With HSE06-D3(BJ)//r²SCAN+rVV10, we obtain for the reaction Cl(g) + H* → HCl(g) (abstraction by a radical) at a surface Ge atom on hydrogen-terminated Ge(110) surface (A = 1.36 nm² per surface cell) (remark: not checked against measurements) an E_rxn (separated products vs. separated reactants) of -1.41 eV, an E(adsorbed products) − E(separated reactants), before desorption of -1.66 eV and an energy of desorption of the gaseous product of 0.26 eV.
With RPBE//rev-vdW-DF2, we obtain for *Zr(CH3)I3 + *H → *ZrI3 + *CH4 on ZrAl3(110) (D0₂₃, Al-terminated) (remark: this method puts whole depositions too far uphill) a ΔE_rxn (species adsorbed separately) of -0.27 eV.
With r²SCAN+rVV10, we obtain for the etch step (*O)4Si + H2O(g) → (*O)3Si(OH) + *OH (H2O breaking the Si-O back bond) on α-quartz SiO2(0001), fully dehydroxylated, Si–O–Si bridged (simulation cell of 1.44 nm²) (remark: not checked against measurements) a reaction energy from separated reactants to product at the most favorable site found of -0.70 eV.
With rev-vdW-DF2, we obtain for the elementary step SiH3N(CH3)2* → SiH2N(CH3)2* + H* at the Co/Si-terminated (110) surface of CoSi2 (remark: not checked against measurements; an adsorbed state has a lower form, perhaps behind a barrier) a ΔE_rxn (species adsorbed separately) of -0.78 eV.
With optB88-vdW//rev-vdW-DF2, we obtain for the reaction CH3C(CH)NH2* → CH3C(C)NH2* + H* on Pt(111) (remark: not checked against measurements) a ΔE_rxn (species adsorbed separately) of -0.33 eV.
Calculations on the reaction CH3* + H* → CH4(g) (recombinative desorption) at two top atoms that face each other across a trough (Ga-CH3 and As-H) on otherwise clean (110)-oriented GaAs surface (A = 1.35 nm² per surface cell) with rev-vdW-DF2//r²SCAN+rVV10 (remark: not checked against measurements) yield a ΔE_rxn (separated products) of -0.67 eV, a ΔE(ads. products), pre-desorption reaction energy of -0.81 eV and an energy of desorption of the gaseous product of 0.14 eV.
With rev-vdW-DF2, we obtain for the reaction MoI4* + Si* → MoI3* + SiI* on Mo/Si-terminated tetragonal MoSi2(110) (remark: this method puts whole depositions too far uphill) a ΔE_rxn (species adsorbed separately) of 0.68 eV.
Calculations on the reaction Cu(acac)* → Cu* + acac* on Al/Cu-terminated η2-CuAl(001) (axes b < c < a) (acac: acetylacetonate) with rev-vdW-DF2 (remark: this method puts whole depositions too far uphill) yield a ΔE_rxn (species adsorbed separately) of 0.08 eV.
Calculations on the etch step *NH + HI(g) → I (on 1 Ga) + *NH-H (HI splitting its H-I bond) on (10-10)-oriented GaN with one Ga–OH bond per surface Ga and one N–H bond per surface N (simulation cell of 0.99 nm²) with r²SCAN+rVV10 (remark: not checked against measurements) yield a ΔE (separated reactants → product) of 0.84 eV.
With HSE06-D3(BJ)//r²SCAN+rVV10, we obtain for the reaction SnH2* → SnH* + H* (decomposition of an adsorbed fragment; the group's H moves to a surface Ge atom that is bonded to its site) bridging neighbouring atoms of two dimers in one row (Si and Si) on otherwise adsorbate-free Si0.5Ge0.5(001) 2×1 surface, epitaxially strained to Si (−2.0%) (A = 2.36 nm² per surface cell) (remark: not checked against measurements; a state with two lone dangling bonds may have a lower, spin-polarized form; one random arrangement of the alloy) a reaction energy, E(products) − E(reactants) of -0.08 eV.
With RPBE//r²SCAN+rVV10, we obtain for the reaction O-H* + Si2Cl6 → O-Si(SiCl3)Cl2* + HCl (first ligand exchange; SiCl3 = trichlorosilyl) on hydroxylated monoclinic HfO2 (-111) with terminal OH, bridging OH and H2O densities of 2.3, 2.3 and 2.3 nm⁻² respectively (in-plane supercell area of 1.31 nm²) (remark: not checked against measurements; other bonds change too) an energy of reaction ΔE_r (reactants and products both separated) of 0.24 eV, an energy of reaction with all products still adsorbed, relative to the isolated reactants of 0.29 eV and a volatile by-product desorption energy of -0.05 eV.
With rev-vdW-DF2, we obtain for the reaction Al(Me-amd)* → Al* + Me-amd* on Al-terminated NiAl(100) (Me-amd: N,N'-dimethylacetamidinate) (remark: this method puts whole depositions too far uphill) a ΔE_rxn (species adsorbed separately) of -0.40 eV.
Calculations on the etch step (*F)(*O)2(*OH)GaF2 → the surface without it + GaF3(g) (GaF3 leaving; once the site has reacted with 3 HF) on uncovered (010) surface of beta-phase Ga2O3 (simulation cell of 1.37 nm²) with r²SCAN+rVV10 (remark: not checked against measurements; other bonds change too; the surface is metastable, as it has a lower form) yield a ΔE_rxn (to separated products) of 4.09 eV and a desorption energy E_des of the volatile product of 3.26 eV.
Calculations on the reaction RuH(PF3)2* → RuH(PF3)* + PF3* on Ru/Si-terminated CsCl-type RuSi(110) precovered with 12.3 Si per nm² (in-plane cell area 0.97 nm²) with optB88-vdW//rev-vdW-DF2 (remark: this method puts whole depositions too far uphill; the surface itself rearranges) yield a ΔE_rxn (species adsorbed separately) of 0.36 eV.
Calculations on the reaction CH3OH* + O* → CH3O* + OH* on Ru(0001) precovered with 5.9 O per nm² (1.02 nm² cell) with RPBE//rev-vdW-DF2 (remark: not checked against measurements) yield a ΔE_rxn (species adsorbed separately) of 0.44 eV.
Calculations on the reaction CHCCHCC* → CCCHCC* + H* on Al/Co-terminated CoAl(110) precovered with 5.5 AlCl per nm² (0.91 nm² cell) with RPBE//rev-vdW-DF2 (remark: not checked against measurements; an adsorbed state may be short-lived) yield a ΔE_rxn (species adsorbed separately) of -0.35 eV.
With RPBE//rev-vdW-DF2, we obtain for the reaction Al(acac)Cl* → AlCl* + acac* on Al/Ru-terminated RuAl(110) (acac: acetylacetonate) (remark: this method puts whole depositions too far uphill) a ΔE_rxn (species adsorbed separately) of 0.35 eV.
With RPBE//rev-vdW-DF2, we obtain for the reaction N2H4* + Cl* → NH2NH* + HCl* on Mo(110) precovered with 5.3 Cl per nm² (in-plane cell area 1.12 nm²) (remark: not checked against measurements; the layer rearranges into a higher form than its reference, and a lower one may exist; an adsorbed state may be short-lived) a ΔE_rxn (species adsorbed separately) of 0.84 eV.
Calculations on the dissociation of adsorbed C2H2 into adsorbed CHC and H on Al/Rh-terminated RhAl(110) with 15.8 preadsorbed Al atoms per nm² (in-plane cell area 1.01 nm²) with r²SCAN+rVV10//rev-vdW-DF2 (remark: not checked against measurements; the surface itself rearranges; an adsorbed state may be short-lived) yield a ΔE_rxn (species adsorbed separately) of 1.25 eV.
Calculations on Ir(CH2CHCH2)(CH2CHCH)(ads) → Ir(CH2CHCH2)(ads) + CH2CHCH(ads) on Ir(100) with RPBE//rev-vdW-DF2 (remark: this method puts whole depositions too far uphill) yield a ΔE_rxn (species adsorbed separately) of 0.05 eV.
With RPBE//rev-vdW-DF2, we obtain for N transfer from adsorbed HfNCl to the Hf/N-terminated HfN(100) surface to give HfCl* and N* (remark: this method puts whole depositions too far uphill) a ΔE_rxn (species adsorbed separately) of 2.85 eV.
With RPBE//rev-vdW-DF2, we obtain for the reaction Rh(acac)(cod)* + O* → Rh(CH3C(O)CHC(CH2)O)(cod)* + OH* on Rh(211) (acac: acetylacetonate, cod: 1,5-cyclooctadiene) (remark: this method puts whole depositions too far uphill) a ΔE_rxn (species adsorbed separately) of -0.46 eV.
Calculations on Al(C2H5)2(dmap)* → Al(C2H5)2* + dmap* on the Al-terminated Ni2Al3(10-11) surface (dmap: 1-dimethylamino-2-propoxide) with r²SCAN+rVV10//rev-vdW-DF2 (remark: this method puts whole depositions too far uphill) yield a ΔE_rxn (species adsorbed separately) of -0.23 eV.
With optB88-vdW//rev-vdW-DF2, we obtain for the surface reaction SiCH3* → CH3* + Si* over θ-CuAl2(101) (Al/Cu termination) (remark: not checked against measurements) a ΔE_rxn (species adsorbed separately) of 0.04 eV.